With r2SCAN+U shifted to the HSE06 gap, we obtain for Mn₂SnF₆ (C2/m, monoclinic) a refractive index at long wavelengths of 1.62, an electronic permittivity of 2.64, a refractive index at 589 nm of 1.65, a birefringence at long wavelengths of 0.015, a birefringence at 589 nm of 0.016 and a Abbe number of 28.

With r2SCAN meta-GGA, we obtain for NiMnPdS4 (Imma) a quadrupole coupling size (Mn) of 17.0 MHz and a highest NQR line (Mn) of 5.11 MHz.

Calculations on Pd₂BiAs (R3̄m, rhombohedral) with r2SCAN meta-GGA yield a reflectance (450 nm) of 56 %, a reflectance (550 nm) of 62 %, a reflectance (633 nm) of 69 % and a reflectance (650 nm) of 69 %.

Calculations on Ca6Pb2NH (Fm-3m) with r2SCAN meta-GGA yield a mean Bader charge (Ca) of 1.33 e, a mean Bader charge (Pb) of -2.53 e, a mean Bader charge (N) of -2.04 e and a mean Bader charge (H) of -0.86 e.

With r2SCAN+rVV10, we obtain for Li2SrBr4 (C2/m) an electron mass (at 29° from the normal to the ab plane) of 0.36 m_e, an electron mass (along b) of 0.37 m_e and an electron mass (at 6° from [10−1]) of 0.41 m_e.

Calculations on HfRhCuZn (I4̄m2, tetragonal) with r2SCAN meta-GGA yield a resistivity times mean free path along worst axis of 83.8 ×10⁻¹⁶ Ω m².

With r2SCAN meta-GGA, we obtain for Sn-119 Mossbauer data on La₂YRhPd₂Sn₃ (Amm2, orthorhombic) a mean isomer shift against CaSnO3 or SnO2 of 1.75 mm/s.

With r2SCAN meta-GGA, we obtain for Sr₃InN₃ (P6₃/m, hexagonal) an elastic constant (C11) of 126 GPa, an elastic constant (C12) of 39.5 GPa, an elastic constant (C13) of 38.4 GPa, an elastic constant (C33) of 126 GPa and an elastic constant (C44) of 40.4 GPa.

Calculations on Na₃IrO₄ (Cmmm, orthorhombic) with HSE06 hybrid DFT yield a sizes of the largest moments within atomic spheres (Ir) of 0.82 μB and a sizes of the largest moments within atomic spheres (O) of 0.33 μB.

With r2SCAN meta-GGA, we obtain for Cu₄P₃Se₄ (P1̄, triclinic) an elastic constant (C11) of 93.2 GPa, an elastic constant (C12) of 16.7 GPa, an elastic constant (C13) of 19.6 GPa, an elastic constant (C22) of 71.6 GPa, an elastic constant (C23) of 32.2 GPa and an elastic constant (C33) of 82.3 GPa.

Calculations on Ca₆Rh₂N (P2₁/c, monoclinic) with r2SCAN meta-GGA yield a formation energy of -0.49 eV/atom.

Calculations on Y6AgZn3 (P21/m) with r2SCAN meta-GGA yield a theoretical band gap of 0.00 eV.

Calculations on MoNi4Ru (C2/m) with r2SCAN meta-GGA yield a site moments (Mo) of -0.04 μB and a site moments (Ru) of 0.37 μB.

With HSE06 hybrid DFT, we obtain for Rb₃Y₂ScS₆ (C2/m, monoclinic) a theoretical band gap of 3.09 eV.

With r2SCAN+rVV10, we obtain for CdSn₃I₆Br₂ (C2/m, monoclinic) a theoretical band gap of 1.58 eV.

With r2SCAN+rVV10, we obtain for Ca₆In₂NS (Fm3̄m, cubic) a formation energy of -1.03 eV/atom.